Relaxed structures from a DFT study of an O vacancy near the interface of amorphous Al2O3 on bixbyite In2O3(001)

They can include metastable forms and reference structures, such as a clean host or a free molecule. Learned potentials proposed many of the starting structures, and made any amorphous part.

A periodic cell (Al44In48O137, charge +1, net moment 1 μB), relaxed in r2SCAN:
229
Lattice="10.1571 0 0 0 10.1571 0 0 0 26.5713" pbc="T T T"
O 6.575 4.014 0.12
O 1.971 4.541 0.201
O 3.874 9.419 0.339
In 2.654 7.714 0.901
In 0.095 4.952 0.997
In 0.206 9.787 1.049
In 7.89 2.671 1.13
In 7.582 7.716 1.115
In 2.723 2.802 1.17
In 5.287 5.384 1.151
In 5.277 0.537 1.25
O 9.32 1.204 2.102
O 1.184 6.401 2.125
O 6.304 9.069 2.131
O 4.211 4.002 2.23
O 3.985 6.756 2.29
O 1.71 9.121 2.396
O 8.775 4.124 2.471
O 6.75 6.291 2.485
O 9.057 8.621 2.454
O 3.669 1.32 2.566
O 6.509 1.715 2.631
O 1.404 3.595 2.643
In 7.825 0.094 3.305
In 2.652 5.217 3.285
In 10.006 2.654 3.632
In 0.472 7.728 3.62
In 5.495 7.708 3.613
In 4.928 2.664 3.751
In 2.636 0.126 3.944
In 7.795 5.229 4.005
O 3.984 8.7 4.72
O 1.367 1.677 4.824
O 6.458 3.675 4.835
O 9.097 6.803 4.798
O 6.781 9.171 4.845
O 8.744 1.256 4.869
O 3.655 4.119 4.908
O 1.728 6.329 4.869
O 9.242 4.033 5.221
O 6.311 6.433 5.234
O 1.238 9.086 5.192
O 4.18 1.363 5.362
In 5.167 9.876 6.133
In 0.149 0.465 6.202
In 2.664 2.703 6.224
In 7.855 2.752 6.175
In 5.206 4.89 6.226
In 0.154 5.584 6.208
In 2.648 7.748 6.199
In 7.751 7.78 6.192
O 1.244 4.038 7.214
O 4.104 6.442 7.203
O 9.191 9.092 7.197
O 8.69 6.343 7.541
O 3.604 9.189 7.528
O 1.665 1.278 7.582
O 9.035 1.709 7.63
O 6.764 3.994 7.578
O 1.318 6.803 7.646
O 6.39 8.905 7.617
O 3.996 3.674 7.687
In 7.82 0.13 8.461
In 2.657 5.256 8.453
In 0.475 2.706 8.771
In 4.845 7.817 8.756
In 9.95 7.76 8.782
In 5.467 2.837 8.925
In 2.641 0.165 9.101
In 7.753 5.252 9.091
O 6.723 1.331 9.797
O 6.412 6.862 9.816
O 9.091 3.667 9.863
O 1.314 8.758 9.895
O 3.961 1.749 9.961
O 1.685 4.136 9.996
O 3.623 6.4 9.972
O 8.729 9.208 9.979
O 9.174 6.432 10.333
O 4.062 9.169 10.306
O 1.22 1.369 10.357
O 6.366 4.126 10.354
In 5.147 0.533 11.339
In 7.792 2.728 11.285
In 0.126 4.894 11.325
In 5.229 5.665 11.315
In 2.663 7.835 11.315
In 7.723 7.797 11.313
In 0.122 10.002 11.345
In 2.632 2.692 11.382
O 4.114 4.063 12.164
O 6.274 9.158 12.221
O 1.222 6.449 12.347
O 9.159 1.39 12.376
O 6.394 1.831 12.569
O 6.792 6.39 12.627
O 8.74 4.138 12.658
O 4.014 6.909 12.702
O 9.092 8.776 12.672
O 1.683 9.212 12.674
O 1.337 3.672 12.781
O 3.605 1.332 12.858
In 7.656 0.155 13.434
In 2.716 5.295 13.405
In 4.923 2.785 13.837
In 0.409 7.75 13.837
In 9.971 2.755 13.957
In 5.492 7.77 13.966
In 7.875 5.337 14.184
In 2.539 0.105 14.305
O 3.861 4.319 14.826
O 8.924 7.001 14.908
O 6.971 8.982 14.877
O 4.146 9.091 15.016
O 5.808 1.28 15.148
O 1.06 1.462 15.113
O 6.717 3.6 15.068
O 8.675 1.155 15.194
O 2.111 6.333 15.242
O 6.101 6.172 15.273
O 9.354 4.197 15.382
O 1.103 8.957 15.447
Al 7.251 2.034 15.785
Al 7.995 8.109 15.947
Al 4.77 0.216 16.067
Al 10.136 0.213 16.116
O 3.343 1.232 16.295
Al 6.011 4.746 16.257
Al 3.093 4.984 16.303
O 1.635 3.934 16.453
Al 1.722 7.36 16.681
Al 1.907 2.146 16.777
Al 0.076 4.811 16.773
O 9.122 9.094 16.925
O 4.632 4.101 17.156
O 0.179 6.541 17.252
O 7.04 7.641 17.344
O 7.468 4.892 17.375
O 7.32 2.112 17.544
O 5.646 9.996 17.514
O 0.607 1.126 17.558
O 3.034 6.258 17.593
O 1.44 8.585 17.994
Al 9.842 8.141 18.345
Al 8.018 3.509 18.429
O 9.789 3.989 18.386
Al 7.465 6.324 18.388
O 2.416 2.829 18.53
Al 5.868 8.438 18.473
Al 4.143 3.235 18.607
Al 6.525 0.878 18.706
O 4.184 8.229 18.94
O 5.946 6.511 19.23
Al 0.726 0.723 19.296
Al 3.793 6.425 19.304
Al 2.579 8.771 19.305
O 4.997 1.83 19.379
O 8.773 6.976 19.423
Al 1.091 3.6 19.489
O 6.825 9.435 19.566
O 9.729 9.525 19.628
O 6.9 3.936 19.702
O 4.199 4.593 19.713
O 2.423 0.293 19.785
O 7.699 1.47 20.017
O 2.189 7.26 20.111
O 0.27 2.189 20.219
O 1.818 4.728 20.645
Al 5.899 5.296 20.604
Al 8.213 9.877 20.659
Al 3.936 1.016 20.777
Al 6.5 2.579 20.915
O 4.381 6.361 21.196
Al 8.502 6.834 21.235
Al 1.553 6.324 21.449
O 3.096 2.436 21.537
Al 3.626 4.227 21.504
O 5.559 1.218 21.731
Al 9.324 2.297 21.659
O 7.256 5.728 21.688
O 5.443 3.937 21.782
O 7.853 8.414 21.791
O 3.736 9.492 21.77
O 9.998 6.177 21.948
O 9.145 0.556 22.038
O 7.793 2.999 22.079
Al 4.004 7.734 22.218
O 0.229 3.401 22.598
O 2.359 7.309 22.747
Al 1.912 2.809 22.937
O 1.473 0.94 22.952
Al 6.91 4.235 23.074
O 2.823 4.47 23.092
Al 2.925 10.146 23.191
Al 6.928 8.308 23.349
Al 10.147 0.05 23.4
Al 9.946 4.989 23.367
Al 5.716 1.18 23.478
O 5.209 7.761 23.525
O 0.109 8.54 23.926
O 6.886 10.023 23.993
O 4.093 0.911 24.122
O 8.417 4.69 24.123
O 6.166 2.724 24.158
O 6.098 5.388 24.151
O 7.944 7.37 24.415
O 0.877 5.845 24.499
Al 1.746 7.637 24.473
O 2.514 9.285 24.619
O 1.719 3.003 24.711
O 9.485 1.013 24.793
Al 4.856 6.383 24.895
Al 2.432 4.788 25.032
Al 7.487 5.783 25.242
O 3.145 6.769 25.342
Al 7.913 0.335 25.385
Al 9.445 7.756 25.375
Al 0.469 2.175 25.608
Al 5.342 3.223 25.626
O 4.226 4.603 25.588
Al 3.223 0.415 25.742
O 6.055 6.752 26.276
O 0.879 8.032 26.297
O 8.606 9.123 26.305
O 4.245 1.957 26.442
O 6.935 1.165 26.526
O 8.801 6.319 26.511
O 1.591 1.084 26.561
O 9.6 3.177 26.564

A periodic cell (Al44In48O137, charge +1, net moment 1 μB), relaxed in r2SCAN:
229
Lattice="10.1571 0 0 0 10.1571 0 0 0 26.5713" pbc="T T T"
O 6.506 4.031 0.118
O 1.974 4.532 0.252
O 3.883 9.479 0.353
In 2.683 7.764 0.921
In 0.092 4.976 1.037
In 0.216 9.827 1.036
In 7.888 2.7 1.101
In 7.595 7.759 1.112
In 5.3 0.58 1.242
In 2.72 2.797 1.212
In 5.337 5.43 1.222
O 9.327 1.237 2.09
O 1.202 6.431 2.131
O 6.311 9.1 2.131
O 4.213 4.036 2.231
O 4.005 6.792 2.321
O 1.717 9.164 2.396
O 8.76 4.14 2.468
O 6.786 6.339 2.506
O 9.069 8.657 2.453
O 3.68 1.345 2.574
O 6.519 1.749 2.626
O 1.399 3.625 2.67
In 7.832 0.121 3.3
In 2.661 5.245 3.297
In 10.002 2.668 3.639
In 5.514 7.749 3.635
In 0.478 7.758 3.621
In 4.936 2.688 3.756
In 2.649 0.147 3.958
In 7.806 5.248 4.023
O 3.992 8.725 4.734
O 1.37 1.691 4.826
O 6.464 3.695 4.837
O 9.107 6.822 4.799
O 8.749 1.272 4.866
O 3.662 4.135 4.911
O 1.732 6.35 4.873
O 6.791 9.195 4.85
O 9.242 4.047 5.225
O 6.318 6.45 5.243
O 1.246 9.102 5.195
O 4.183 1.379 5.361
In 0.154 0.476 6.205
In 2.667 2.715 6.227
In 7.855 2.76 6.18
In 5.212 4.904 6.234
In 0.161 5.598 6.21
In 2.654 7.763 6.207
In 7.758 7.794 6.199
In 5.176 9.901 6.15
O 1.245 4.046 7.21
O 4.105 6.451 7.203
O 9.198 9.1 7.198
O 8.693 6.346 7.54
O 3.611 9.199 7.534
O 1.671 1.284 7.582
O 9.039 1.712 7.627
O 6.764 3.997 7.578
O 1.322 6.811 7.648
O 6.395 8.908 7.621
O 3.999 3.681 7.688
In 7.825 0.133 8.464
In 2.656 5.258 8.454
In 0.479 2.707 8.773
In 4.847 7.818 8.761
In 9.949 7.758 8.786
In 5.466 2.831 8.923
In 2.639 0.162 9.106
In 7.756 5.248 9.092
O 6.722 1.326 9.799
O 6.412 6.854 9.81
O 9.088 3.657 9.857
O 1.314 8.753 9.896
O 3.963 1.739 9.956
O 1.687 4.13 9.991
O 3.623 6.397 9.968
O 8.728 9.203 9.976
O 6.366 4.117 10.348
O 9.174 6.426 10.33
O 4.06 9.162 10.31
O 1.217 1.362 10.357
In 5.144 0.522 11.345
In 7.784 2.715 11.285
In 0.12 4.88 11.321
In 5.223 5.649 11.31
In 2.661 7.824 11.317
In 7.72 7.788 11.31
In 0.121 9.994 11.348
In 2.635 2.679 11.382
O 4.117 4.043 12.155
O 6.271 9.143 12.223
O 1.217 6.434 12.341
O 9.149 1.373 12.373
O 6.391 1.814 12.58
O 8.73 4.122 12.641
O 6.786 6.376 12.614
O 4.011 6.889 12.696
O 9.087 8.766 12.666
O 1.678 9.193 12.676
O 1.325 3.653 12.766
O 3.605 1.304 12.851
In 7.649 0.133 13.446
In 2.712 5.275 13.391
In 0.397 7.732 13.83
In 4.912 2.745 13.859
In 9.968 2.726 13.945
In 5.497 7.744 13.962
In 7.858 5.313 14.166
In 2.554 0.066 14.309
O 3.799 4.245 14.807
O 8.905 6.983 14.882
O 6.972 8.953 14.89
O 4.151 9.039 15.013
O 1.054 1.416 15.088
O 6.702 3.567 15.08
O 8.673 1.131 15.197
O 5.809 1.225 15.169
O 2.124 6.3 15.241
O 9.328 4.171 15.345
O 6.085 6.134 15.255
O 1.102 8.912 15.454
Al 7.243 2.001 15.789
Al 8 8.079 15.963
Al 4.782 0.14 16.09
Al 10.135 0.178 16.107
O 3.348 1.176 16.255
Al 6.029 4.735 16.272
Al 3.054 4.929 16.287
O 1.594 3.876 16.416
Al 1.917 2.098 16.736
Al 0.049 4.778 16.734
Al 1.682 7.309 16.678
O 9.133 9.069 16.933
O 4.625 4.085 17.116
O 0.119 6.511 17.204
O 7.469 4.868 17.392
O 7.061 7.595 17.36
O 0.632 1.083 17.539
O 7.295 2.062 17.55
O 2.87 6.131 17.633
O 5.588 9.898 17.576
O 1.465 8.512 18.026
O 9.768 3.937 18.328
Al 8.004 3.463 18.423
Al 7.588 6.312 18.407
Al 9.868 8.132 18.369
O 2.45 2.782 18.47
Al 4.171 3.201 18.564
Al 5.861 8.299 18.576
Al 6.514 0.812 18.716
O 4.147 8.013 18.978
Al 0.758 0.704 19.279
O 5.013 1.812 19.377
Al 1.098 3.585 19.371
Al 3.414 6.249 19.387
O 6.196 6.587 19.393
Al 2.597 8.719 19.358
O 8.899 6.948 19.451
O 6.821 9.404 19.601
O 9.745 9.531 19.616
O 6.931 3.912 19.72
O 4.287 4.571 19.654
O 2.46 0.271 19.769
O 7.721 1.45 20.026
O 0.305 2.188 20.178
O 1.887 4.84 20.314
O 2.115 7.306 20.282
Al 5.946 5.312 20.599
Al 8.238 9.836 20.66
Al 3.941 1.015 20.772
Al 6.496 2.567 20.912
O 4.302 6.274 21.211
Al 8.572 6.784 21.256
Al 3.682 4.246 21.42
O 3.109 2.476 21.517
Al 9.279 2.272 21.574
Al 1.667 6.168 21.634
O 5.549 1.221 21.73
O 7.312 5.68 21.737
O 5.449 3.945 21.787
O 7.905 8.372 21.798
O 3.749 9.498 21.773
O 9.171 0.54 22.02
O 10.058 6.119 22.002
O 7.769 2.953 22.098
Al 4.002 7.725 22.194
O 0.166 3.389 22.52
O 2.53 4.677 22.745
Al 1.847 2.855 22.825
O 1.5 0.972 22.945
O 2.406 7.356 22.851
Al 6.942 4.238 23.076
Al 2.944 10.156 23.201
Al 6.954 8.293 23.338
Al 0.013 0.076 23.393
Al 9.96 4.957 23.4
Al 5.742 1.186 23.473
O 5.229 7.741 23.492
O 0.121 8.571 23.947
O 6.91 10.02 23.98
O 4.121 0.923 24.125
O 6.18 2.727 24.162
O 8.438 4.666 24.167
O 6.127 5.387 24.168
O 7.957 7.37 24.432
Al 1.764 7.707 24.525
O 1.69 3.135 24.61
O 0.856 5.878 24.564
O 2.507 9.352 24.658
O 9.507 1.051 24.783
Al 4.845 6.374 24.879
Al 2.349 4.867 25.12
O 4.134 4.598 25.346
Al 7.499 5.788 25.254
Al 7.936 0.354 25.367
O 3.147 6.819 25.433
Al 9.46 7.765 25.379
Al 0.487 2.245 25.567
Al 5.292 3.276 25.57
Al 3.244 0.472 25.745
O 6.033 6.748 26.284
O 0.884 8.073 26.322
O 8.62 9.144 26.297
O 4.244 2.011 26.439
O 1.611 1.17 26.533
O 6.964 1.169 26.525
O 8.799 6.337 26.537
O 9.611 3.221 26.555

A periodic cell (Al44In48O137, charge +2), relaxed in r2SCAN:
229
Lattice="10.1571 0 0 0 10.1571 0 0 0 26.5713" pbc="T T T"
O 1.597 1.075 0.001
O 9.61 3.161 0
O 6.581 4 0.128
O 1.981 4.542 0.209
O 3.871 9.414 0.36
In 2.656 7.69 0.876
In 0.092 4.954 0.965
In 0.196 9.774 1.024
In 7.897 2.665 1.129
In 5.278 5.366 1.133
In 7.571 7.713 1.099
In 2.736 2.798 1.166
In 5.282 0.533 1.259
O 9.333 1.192 2.118
O 1.179 6.377 2.126
O 6.304 9.064 2.141
O 4.225 3.987 2.246
O 3.979 6.742 2.287
O 1.688 9.093 2.373
O 8.791 4.12 2.467
O 6.743 6.285 2.478
O 9.042 8.614 2.454
O 3.692 1.306 2.622
O 6.52 1.711 2.646
O 1.433 3.568 2.653
In 7.829 0.091 3.303
In 2.657 5.203 3.279
In 10.027 2.646 3.615
In 0.458 7.706 3.597
In 5.485 7.696 3.59
In 4.954 2.662 3.773
In 2.584 0.091 3.889
In 7.811 5.244 3.979
O 3.951 8.706 4.682
O 1.404 1.657 4.83
O 6.495 3.698 4.841
O 9.093 6.809 4.804
O 8.743 1.275 4.882
O 3.667 4.112 4.92
O 1.732 6.323 4.862
O 6.772 9.181 4.853
O 9.292 4.054 5.191
O 6.305 6.451 5.238
O 1.215 9.073 5.181
O 4.358 1.454 5.516
In 5.122 9.812 6.1
In 0.149 0.461 6.196
In 2.689 2.695 6.237
In 7.919 2.822 6.162
In 5.212 4.894 6.226
In 0.167 5.594 6.205
In 2.633 7.74 6.19
In 7.75 7.791 6.19
O 1.247 4.033 7.211
O 4.109 6.456 7.195
O 9.188 9.093 7.207
O 8.677 6.34 7.534
O 3.584 9.182 7.515
O 1.651 1.276 7.58
O 9.002 1.709 7.617
O 6.762 3.949 7.58
O 1.312 6.802 7.644
O 6.378 8.987 7.614
O 3.996 3.702 7.706
In 7.851 0.12 8.497
In 2.652 5.264 8.46
In 0.477 2.71 8.774
In 9.949 7.75 8.794
In 4.841 7.828 8.758
In 5.434 2.882 8.972
In 2.625 0.16 9.103
In 7.755 5.253 9.094
O 6.701 1.345 9.736
O 6.417 6.875 9.795
O 9.087 3.661 9.852
O 1.312 8.754 9.891
O 3.947 1.746 9.953
O 1.68 4.137 9.993
O 3.626 6.407 9.966
O 8.74 9.197 9.995
O 9.171 6.424 10.329
O 4.055 9.173 10.293
O 1.21 1.367 10.351
O 6.376 4.147 10.363
In 5.131 0.528 11.344
In 7.797 2.732 11.286
In 0.124 4.892 11.333
In 5.224 5.678 11.323
In 2.659 7.834 11.32
In 7.726 7.791 11.329
In 2.624 2.689 11.389
In 0.128 9.999 11.366
O 4.111 4.063 12.148
O 6.276 9.161 12.207
O 1.221 6.449 12.339
O 9.149 1.389 12.365
O 6.384 1.833 12.537
O 6.789 6.387 12.623
O 8.736 4.138 12.652
O 4.013 6.91 12.699
O 9.097 8.772 12.678
O 1.691 9.212 12.671
O 3.603 1.329 12.847
O 1.329 3.67 12.776
In 7.649 0.153 13.438
In 2.711 5.294 13.405
In 4.922 2.783 13.836
In 0.415 7.74 13.851
In 9.967 2.751 13.965
In 5.486 7.761 13.979
In 7.872 5.332 14.19
In 2.538 0.105 14.312
O 3.848 4.305 14.815
O 8.921 6.995 14.904
O 6.972 8.969 14.869
O 4.148 9.089 15.008
O 5.819 1.265 15.123
O 1.058 1.461 15.108
O 6.713 3.592 15.063
O 8.675 1.153 15.183
O 2.108 6.336 15.232
O 6.093 6.156 15.266
O 9.351 4.194 15.378
O 1.103 8.961 15.441
Al 7.251 2.028 15.783
Al 7.999 8.106 15.947
Al 4.776 0.213 16.059
Al 10.139 0.209 16.116
O 3.349 1.234 16.274
Al 6.017 4.738 16.265
Al 3.095 4.972 16.302
O 1.632 3.93 16.446
Al 1.727 7.346 16.689
Al 1.911 2.145 16.777
Al 0.073 4.804 16.776
O 9.123 9.091 16.921
O 4.631 4.091 17.148
O 0.179 6.535 17.248
O 7.04 7.632 17.337
O 7.474 4.885 17.374
O 7.318 2.109 17.539
O 5.651 9.995 17.504
O 0.614 1.122 17.555
O 3.037 6.249 17.587
O 1.442 8.579 17.99
Al 9.844 8.139 18.344
Al 8.022 3.499 18.434
O 9.792 3.982 18.387
Al 7.467 6.319 18.387
O 2.42 2.827 18.525
Al 5.871 8.435 18.467
Al 4.147 3.231 18.608
Al 6.526 0.875 18.704
O 4.186 8.225 18.93
O 5.946 6.505 19.227
Al 0.73 0.72 19.296
Al 3.802 6.421 19.3
Al 2.582 8.767 19.299
O 4.999 1.824 19.378
O 8.775 6.972 19.421
Al 1.097 3.596 19.491
O 6.828 9.431 19.56
O 9.733 9.522 19.625
O 6.901 3.934 19.702
O 4.202 4.589 19.713
O 2.428 0.288 19.784
O 7.703 1.469 20.011
O 2.196 7.255 20.105
O 0.276 2.185 20.221
Al 5.901 5.291 20.604
O 1.823 4.721 20.653
Al 8.216 9.874 20.654
Al 3.938 1.011 20.777
Al 6.504 2.574 20.913
O 4.385 6.355 21.195
Al 8.502 6.83 21.232
Al 1.552 6.323 21.439
O 3.099 2.43 21.541
Al 3.629 4.224 21.508
O 5.561 1.212 21.73
Al 9.33 2.294 21.66
O 7.256 5.726 21.692
O 5.447 3.931 21.784
O 7.855 8.411 21.789
O 3.739 9.487 21.775
O 10 6.173 21.947
O 9.148 0.553 22.038
O 7.798 2.995 22.077
Al 4.005 7.728 22.213
O 0.236 3.392 22.607
O 2.362 7.298 22.744
Al 1.92 2.801 22.943
O 1.478 0.933 22.964
Al 6.913 4.232 23.068
O 2.837 4.459 23.107
Al 2.931 10.139 23.197
Al 6.929 8.304 23.342
Al 10.149 0.043 23.396
Al 9.95 4.984 23.363
Al 5.716 1.173 23.476
O 5.21 7.752 23.526
O 0.114 8.532 23.924
O 6.885 10.016 23.996
O 4.097 0.903 24.135
O 8.421 4.685 24.122
O 6.174 2.712 24.163
O 6.096 5.374 24.158
O 7.942 7.365 24.413
O 0.878 5.838 24.504
Al 1.747 7.626 24.462
O 2.521 9.271 24.625
O 1.73 2.994 24.722
O 9.49 0.999 24.8
Al 4.862 6.388 24.887
Al 2.439 4.777 25.03
Al 7.49 5.777 25.233
O 3.148 6.761 25.344
Al 7.912 0.329 25.382
Al 9.447 7.746 25.364
Al 0.476 2.162 25.606
Al 5.35 3.216 25.626
O 4.232 4.595 25.612
Al 3.227 0.399 25.746
O 6.055 6.75 26.277
O 0.874 8.02 26.299
O 8.606 9.113 26.302
O 6.947 1.147 26.545
O 4.254 1.946 26.462
O 8.798 6.312 26.508

A periodic cell (Al44In48O137, charge +2), relaxed in HSE06:
229
Lattice="10.1571 0 0 0 10.1571 0 0 0 26.5713" pbc="T T T"
O 1.583 1.086 0.011
O 9.591 3.159 0.01
O 6.52 3.951 0.193
O 1.96 4.507 0.201
O 3.858 9.433 0.38
In 2.659 7.701 0.881
In 0.088 4.946 0.969
In 0.191 9.781 1.038
In 7.889 2.655 1.142
In 7.576 7.718 1.108
In 2.736 2.799 1.187
In 5.292 5.368 1.163
In 5.279 0.535 1.268
O 9.329 1.192 2.135
O 1.177 6.367 2.13
O 6.304 9.061 2.145
O 4.213 3.998 2.264
O 3.98 6.745 2.291
O 1.677 9.09 2.379
O 8.791 4.116 2.474
O 6.75 6.296 2.49
O 9.04 8.62 2.466
O 3.694 1.306 2.645
O 6.511 1.699 2.661
O 1.436 3.565 2.669
In 7.825 0.095 3.314
In 2.652 5.203 3.288
In 10.029 2.647 3.623
In 0.455 7.7 3.597
In 5.488 7.704 3.596
In 4.954 2.664 3.787
In 2.574 0.085 3.887
In 7.814 5.245 3.984
O 3.951 8.716 4.685
O 1.413 1.651 4.839
O 6.501 3.707 4.845
O 9.094 6.804 4.808
O 8.75 1.284 4.888
O 3.672 4.112 4.932
O 1.732 6.328 4.865
O 6.772 9.181 4.858
O 9.296 4.06 5.197
O 6.305 6.457 5.241
O 1.215 9.073 5.181
O 4.39 1.472 5.549
In 5.118 9.814 6.1
In 0.151 0.465 6.199
In 2.699 2.695 6.247
In 7.927 2.835 6.165
In 5.213 4.901 6.229
In 0.171 5.596 6.209
In 2.631 7.744 6.193
In 7.753 7.794 6.188
O 1.254 4.036 7.215
O 4.107 6.462 7.197
O 9.186 9.1 7.205
O 8.679 6.349 7.536
O 3.583 9.182 7.517
O 1.648 1.283 7.586
O 8.998 1.713 7.614
O 6.763 3.957 7.578
O 1.31 6.803 7.643
O 6.375 9.004 7.609
O 4.001 3.716 7.717
In 7.85 0.127 8.494
In 2.653 5.272 8.462
In 0.477 2.721 8.776
In 4.838 7.836 8.758
In 9.951 7.758 8.79
In 5.438 2.896 8.975
In 2.626 0.169 9.105
In 7.758 5.263 9.094
O 6.702 1.361 9.72
O 6.412 6.882 9.79
O 9.088 3.672 9.853
O 1.312 8.763 9.888
O 3.952 1.757 9.957
O 1.674 4.15 9.992
O 3.624 6.422 9.965
O 8.743 9.204 9.983
O 1.214 1.378 10.347
O 9.172 6.434 10.324
O 4.051 9.185 10.29
O 6.377 4.162 10.357
In 5.13 0.541 11.339
In 7.796 2.748 11.287
In 0.128 4.908 11.333
In 5.222 5.688 11.32
In 2.659 7.846 11.32
In 7.721 7.804 11.318
In 2.627 2.706 11.386
In 0.127 10.014 11.354
O 4.107 4.08 12.149
O 6.286 9.184 12.19
O 9.144 1.4 12.359
O 1.224 6.46 12.357
O 6.381 1.844 12.528
O 8.741 4.152 12.646
O 6.786 6.402 12.611
O 4.013 6.918 12.695
O 9.093 8.789 12.655
O 1.686 9.228 12.656
O 3.602 1.344 12.842
O 1.33 3.684 12.769
In 7.65 0.162 13.429
In 2.717 5.304 13.414
In 4.919 2.783 13.832
In 0.397 7.77 13.832
In 9.973 2.76 13.955
In 5.49 7.764 13.972
In 7.871 5.336 14.183
In 2.536 0.108 14.305
O 3.853 4.301 14.814
O 6.978 8.967 14.85
O 8.919 7.001 14.881
O 4.16 9.109 14.979
O 5.818 1.278 15.124
O 1.051 1.465 15.096
O 6.713 3.597 15.061
O 8.668 1.157 15.175
O 6.104 6.157 15.255
O 2.136 6.32 15.255
O 9.349 4.192 15.366
O 1.093 8.972 15.412
Al 7.251 2.034 15.783
Al 7.996 8.101 15.935
Al 4.776 0.219 16.049
Al 10.141 0.205 16.102
O 3.34 1.228 16.253
Al 6.012 4.74 16.256
Al 3.093 4.96 16.305
O 1.627 3.919 16.443
Al 1.724 7.3 16.711
Al 1.91 2.137 16.768
Al 0.067 4.788 16.769
O 9.125 9.084 16.904
O 4.63 4.093 17.149
O 0.165 6.518 17.238
O 7.037 7.637 17.333
O 7.463 4.889 17.377
O 0.623 1.107 17.544
O 7.316 2.111 17.541
O 5.64 10.002 17.503
O 3.024 6.224 17.609
O 1.437 8.554 17.985
Al 9.834 8.142 18.333
Al 8.011 3.505 18.432
O 9.783 3.973 18.379
Al 7.462 6.325 18.386
O 2.419 2.823 18.519
Al 5.866 8.441 18.463
Al 4.144 3.234 18.61
Al 6.517 0.881 18.707
O 4.182 8.216 18.92
O 5.949 6.509 19.232
Al 0.73 0.717 19.287
Al 3.796 6.418 19.313
Al 2.579 8.758 19.294
O 4.991 1.826 19.382
O 8.772 6.977 19.416
Al 1.093 3.591 19.482
O 6.824 9.438 19.552
O 9.727 9.526 19.61
O 6.899 3.93 19.707
O 4.205 4.588 19.718
O 2.423 0.276 19.78
O 7.694 1.468 20.022
O 2.204 7.258 20.119
O 0.268 2.182 20.208
O 1.82 4.721 20.636
Al 5.901 5.293 20.607
Al 8.215 9.874 20.647
Al 3.929 1.012 20.782
Al 6.494 2.577 20.921
O 4.381 6.356 21.196
Al 8.504 6.832 21.229
Al 1.564 6.314 21.448
O 3.089 2.43 21.537
Al 3.624 4.219 21.502
Al 9.314 2.288 21.646
O 5.546 1.223 21.738
O 7.261 5.725 21.688
O 5.443 3.938 21.791
O 7.85 8.413 21.783
O 3.736 9.492 21.786
O 10.006 6.179 21.942
O 9.153 0.548 22.032
O 7.786 2.988 22.088
Al 4.003 7.73 22.217
O 0.22 3.395 22.585
O 2.366 7.298 22.754
Al 1.899 2.803 22.927
O 1.477 0.935 22.966
Al 6.915 4.236 23.075
O 2.808 4.459 23.086
Al 2.932 10.147 23.207
Al 6.921 8.32 23.338
Al 10.149 0.05 23.401
Al 9.958 4.988 23.354
Al 5.709 1.188 23.483
O 5.212 7.749 23.524
O 0.123 8.542 23.936
O 6.878 10.029 23.997
O 4.093 0.911 24.148
O 8.427 4.713 24.115
O 6.165 2.72 24.18
O 6.108 5.383 24.166
O 7.946 7.406 24.416
O 0.888 5.837 24.501
Al 1.755 7.631 24.472
O 2.522 9.281 24.634
O 1.701 2.998 24.704
O 9.483 1.003 24.802
Al 4.855 6.37 24.902
Al 2.419 4.761 25.026
Al 7.503 5.827 25.207
Al 7.908 0.331 25.387
O 3.152 6.779 25.373
Al 9.455 7.771 25.375
Al 0.466 2.169 25.613
Al 5.327 3.217 25.637
O 4.215 4.598 25.579
Al 3.217 0.409 25.758
O 6.062 6.731 26.288
O 0.876 8.033 26.313
O 8.61 9.125 26.318
O 4.235 1.948 26.476
O 8.8 6.328 26.505
O 6.946 1.132 26.562
